Computed values

At the r2SCAN meta-GGA level, LaTiNbO6 (space group P2_12_12_1) shows a mass per unit volume of 5.49 g cm⁻³, a ΔE vs. competing phases of 2 meV per atom and a cohesion energy of 6.96 eV/atom.